amorphous InGaZnO4, O atom (bonded to 1 Ga and 3 Zn; 3.09 Å from the defect) at an O vacancy holding one H (charge +1; as H on metal; the missing O was bonded to 1 Ga and 2 Zn; nearest metals Ga at 1.7 Å, Zn at 2.2 Å, Zn at 2.3 Å, Ga at 3.2 Å and Ga at 3.4 Å)
functional: r2SCAN
remark: not checked against measurements; a learned potential made the glass; without the cell's charged background, about 0.2 eV higher per unit of positive charge; with the core hole its sign may differ
initial-state O 1s core-level binding energy shift relative to the O average in the defect-free film: 0.45 eV
defect-induced initial-state shift in the O 1s binding energy of the same atom: 0.11 eV